Relaxed structures from a DFT study of the ligand transfer F* + SiCl(CH3)3 → Cl* + SiF(CH3)3, which hands Cl to a top Zn atom (originally bonded to 4 F and 1 O) on fluorinated wurtzite ZnO(10-10), with 11.9 F per nm²

They can include metastable forms and reference structures, such as a clean host or a free molecule. Learned potentials proposed many of the starting structures, and made any amorphous part.

A slab (C3ClF32H9O48SiZn64), relaxed in r2SCAN+rVV10 with the first 72 atoms held:
158
Lattice="12.232 0 0 -5.4269 10.9622 0 0 0 30" pbc="T T F"
F 7.604 2.604 6
F 3.189 5.344 6
F -1.225 8.085 6
F 6.592 10.825 6
F 5.708 0.108 6.566
F 1.293 2.848 6.566
F 9.11 5.589 6.566
F 4.696 8.329 6.566
Zn 0.763 1.065 7.164
Zn 8.58 3.806 7.164
Zn 4.166 6.546 7.164
Zn -0.249 9.287 7.164
Zn 6.806 1.475 7.353
Zn 2.391 4.216 7.353
Zn -2.023 6.957 7.353
Zn 5.794 9.697 7.353
O 2.419 0.333 7.753
O 10.237 3.073 7.753
O 5.822 5.814 7.753
O 1.407 8.554 7.753
F 8.484 0.379 7.923
F 4.069 3.119 7.923
F -0.345 5.86 7.923
F 7.472 8.6 7.923
O 11.643 0.29 8.563
Zn 10.093 1.431 8.645
O 7.228 3.031 8.563
Zn 5.678 4.171 8.645
O 2.813 5.771 8.563
Zn 1.264 6.912 8.645
O -1.601 8.512 8.563
Zn -3.151 9.652 8.645
Zn 3.641 1.34 8.679
Zn -0.774 4.081 8.679
Zn 7.043 6.822 8.679
Zn 2.629 9.562 8.679
F 5.519 0.695 8.988
F 1.105 3.436 8.988
F 8.922 6.176 8.988
F 4.507 8.917 8.988
Zn 12.2 0.006 10.413
Zn 7.785 2.747 10.413
Zn 3.371 5.487 10.413
Zn -1.044 8.228 10.413
O 9.46 1.704 10.505
O 5.045 4.444 10.505
O 0.63 7.185 10.505
O -3.784 9.925 10.505
O 3.331 1.725 10.573
O -1.083 4.466 10.573
O 6.734 7.206 10.573
O 2.319 9.947 10.573
Zn 6.114 0.017 10.766
Zn 1.699 2.757 10.766
Zn -2.716 5.498 10.766
Zn 5.102 8.238 10.766
Zn 9.171 0.023 11.44
Zn 10.832 2.724 11.447
Zn 4.756 2.763 11.44
Zn 0.342 5.504 11.44
Zn 6.417 5.465 11.447
Zn -4.073 8.244 11.44
Zn 2.002 8.205 11.447
Zn -2.412 10.946 11.447
O 0.27 1.677 11.48
O 6.446 1.766 11.519
O 8.087 4.417 11.48
O 2.031 4.507 11.519
O -2.384 7.247 11.519
O 3.673 7.158 11.48
O -0.742 9.898 11.48
O 5.433 9.988 11.519
O 2.479 0.295 13.342
O 8.67 0.386 13.322
Zn 0.79 1.323 13.346
O 4.261 3.129 13.308
Zn 8.624 4.067 13.348
O 5.892 5.777 13.344
O -0.173 5.873 13.307
Zn 4.209 6.81 13.343
O 1.475 8.521 13.343
O 7.652 8.604 13.311
Zn -0.216 9.536 13.338
Zn 6.991 1.409 13.376
O 10.301 3.021 13.351
Zn 2.586 4.147 13.364
Zn -1.85 6.894 13.378
Zn 5.973 9.632 13.377
Zn 3.926 1.372 14.037
Zn -0.506 4.121 14.044
Zn 7.336 6.846 14.058
Zn 2.899 9.605 14.079
O 5.553 0.323 14.186
O 1.137 3.09 14.181
O 8.974 5.811 14.232
O 4.537 8.561 14.209
O 11.67 0.337 14.339
O 7.284 3.07 14.332
O 2.833 5.823 14.308
O -1.565 8.556 14.345
Zn 5.609 4.099 14.417
Zn 1.16 6.856 14.406
Zn -3.247 9.589 14.417
Zn 9.987 1.365 14.46
F 3.312 2.059 15.804
F 6.744 7.516 15.838
F -1.056 4.752 15.859
F 2.293 10.244 15.877
Zn 1.441 2.725 16.065
Zn 9.287 5.422 16.135
Zn 3.461 5.545 16.145
Zn 4.859 8.187 16.099
Zn 0.412 10.913 16.086
Zn 0.075 0.047 16.193
Zn 7.88 2.788 16.219
O 5.006 4.418 16.243
Zn -0.932 8.296 16.2
O 9.428 1.643 16.326
O 0.631 7.16 16.267
O -3.797 9.871 16.271
F 6.14 1.81 16.651
F 5.273 9.954 16.846
F 1.844 4.498 16.876
F -2.537 7.217 16.88
O 0.263 1.715 17.032
O 7.99 4.473 17.025
O 3.687 7.156 17.064
O -0.781 9.941 17.089
Zn 4.573 2.855 17.425
Zn 0.227 5.638 17.485
Zn 8.022 8.309 17.472
Zn 9.012 0.1 17.573
Zn 10.827 2.363 17.65
Zn 6.338 5.216 17.602
Zn 2.03 7.898 17.626
Zn -2.457 10.667 17.64
F 3.47 1.498 18.238
F 6.914 6.96 18.277
F 2.601 9.591 18.323
Cl -1.198 4.373 18.72
F 10.218 0.963 18.841
F 7.547 1.257 18.764
F 5.424 3.953 18.791
F 1.091 6.728 18.842
F -3.38 9.429 18.822
H 7.705 3.798 20.234
H 5.156 0.358 20.266
Si 7.395 1.365 20.422
H 5.036 2.123 20.372
C 5.576 1.25 20.738
H 9.216 2.996 20.704
C 8.134 3.005 20.85
H 2.428 9.947 20.882
H 3.927 10.892 20.88
C 2.875 10.9 21.169
H 5.39 1.168 21.812
H 7.94 3.255 21.896
H 8.252 0.017 22.259

A slab (C3ClF32H9O48SiZn64), relaxed in r2SCAN+rVV10 with the first 72 atoms held:
158
Lattice="12.232 0 0 -5.4269 10.9622 0 0 0 30" pbc="T T F"
F 7.604 2.604 6
F 3.189 5.344 6
F -1.225 8.085 6
F 6.592 10.825 6
F 5.708 0.108 6.566
F 1.293 2.848 6.566
F 9.11 5.589 6.566
F 4.696 8.329 6.566
Zn 0.763 1.065 7.164
Zn 8.58 3.806 7.164
Zn 4.166 6.546 7.164
Zn -0.249 9.287 7.164
Zn 6.806 1.475 7.353
Zn 2.391 4.216 7.353
Zn -2.023 6.957 7.353
Zn 5.794 9.697 7.353
O 2.419 0.333 7.753
O 10.237 3.073 7.753
O 5.822 5.814 7.753
O 1.407 8.554 7.753
F 8.484 0.379 7.923
F 4.069 3.119 7.923
F -0.345 5.86 7.923
F 7.472 8.6 7.923
O 11.643 0.29 8.563
Zn 10.093 1.431 8.645
O 7.228 3.031 8.563
Zn 5.678 4.171 8.645
O 2.813 5.771 8.563
Zn 1.264 6.912 8.645
O -1.601 8.512 8.563
Zn -3.151 9.652 8.645
Zn 3.641 1.34 8.679
Zn -0.774 4.081 8.679
Zn 7.043 6.822 8.679
Zn 2.629 9.562 8.679
F 5.519 0.695 8.988
F 1.105 3.436 8.988
F 8.922 6.176 8.988
F 4.507 8.917 8.988
Zn 12.2 0.006 10.413
Zn 7.785 2.747 10.413
Zn 3.371 5.487 10.413
Zn -1.044 8.228 10.413
O 9.46 1.704 10.505
O 5.045 4.444 10.505
O 0.63 7.185 10.505
O -3.784 9.925 10.505
O 3.331 1.725 10.573
O -1.083 4.466 10.573
O 6.734 7.206 10.573
O 2.319 9.947 10.573
Zn 6.114 0.017 10.766
Zn 1.699 2.757 10.766
Zn -2.716 5.498 10.766
Zn 5.102 8.238 10.766
Zn 9.171 0.023 11.44
Zn 10.832 2.724 11.447
Zn 4.756 2.763 11.44
Zn 0.342 5.504 11.44
Zn 6.417 5.465 11.447
Zn -4.073 8.244 11.44
Zn 2.002 8.205 11.447
Zn -2.412 10.946 11.447
O 0.27 1.677 11.48
O 6.446 1.766 11.519
O 8.087 4.417 11.48
O 2.031 4.507 11.519
O -2.384 7.247 11.519
O 3.673 7.158 11.48
O -0.742 9.898 11.48
O 5.433 9.988 11.519
O 2.489 0.299 13.347
O 8.657 0.389 13.311
Zn 0.798 1.319 13.342
O 10.297 3.03 13.344
O 4.254 3.124 13.322
Zn 8.607 4.06 13.35
O -0.156 5.865 13.309
Zn 4.221 6.807 13.34
O 1.466 8.523 13.335
O 7.65 8.604 13.308
Zn -0.212 9.564 13.348
Zn 6.972 1.408 13.38
Zn 2.58 4.15 13.375
O 5.896 5.764 13.353
Zn -1.831 6.884 13.362
Zn 5.979 9.633 13.374
Zn -0.492 4.11 14.042
Zn 7.338 6.844 14.048
Zn 2.903 9.596 14.048
Zn 3.901 1.391 14.1
O 5.54 0.345 14.233
O 1.142 3.07 14.191
O 8.977 5.813 14.201
O 4.544 8.564 14.202
O 11.681 0.332 14.344
O 7.25 3.073 14.332
O 2.87 5.819 14.322
O -1.577 8.559 14.306
Zn 9.997 1.362 14.419
Zn 1.193 6.843 14.4
Zn -3.251 9.591 14.408
Zn 5.573 4.106 14.461
F -1.056 4.747 15.844
F 6.74 7.525 15.828
F 2.308 10.221 15.845
F 3.291 2.05 15.895
Zn 1.416 2.726 16.097
Zn 9.31 5.433 16.094
Zn 4.858 8.182 16.089
Zn -0.932 8.263 16.132
Zn 0.425 10.941 16.132
Zn 0.101 0.063 16.196
Zn 7.877 2.789 16.191
Zn 3.468 5.554 16.198
O 0.639 7.169 16.238
O 9.422 1.632 16.271
O 4.997 4.396 16.315
O -3.786 9.872 16.269
F 1.747 4.572 16.7
F 6.278 1.745 16.875
F -2.547 7.225 16.855
F 5.293 9.951 16.874
O 8.04 4.47 16.99
O 0.21 1.727 17.059
O 3.632 7.216 17.053
O -0.72 9.858 17.074
Zn 9.025 0.065 17.455
Zn 0.222 5.672 17.472
Zn 8.009 8.301 17.454
Zn 10.761 2.382 17.646
Zn 4.581 2.87 17.591
Zn 6.405 5.19 17.62
Zn 1.979 7.99 17.602
Zn -2.39 10.561 17.639
F 3.738 1.275 18.295
F 6.903 6.961 18.268
F 2.487 9.727 18.301
Cl -1.198 4.404 18.709
F 9.887 1.114 18.831
F 5.686 3.879 18.84
F 1.075 6.785 18.819
F -3.401 9.404 18.825
F 2.932 3.69 18.877
H 1.669 1.04 19.906
H 0.398 2.27 19.927
C 1.316 1.939 20.413
Si 2.606 3.267 20.457
H 4.567 1.787 20.718
H 1.069 5.181 20.778
C 4.185 2.679 21.218
H 4.958 3.446 21.183
C 1.992 4.827 21.237
H 2.73 5.627 21.154
H 1.057 1.656 21.437
H 4.003 2.422 22.265
H 1.799 4.659 22.3
